{"compound": "V2NiAu", "space_group": "P4/mmm", "method": "r²SCAN", "states at Fermi level with spin-orbit coupling [per eV per atom]": 0.96}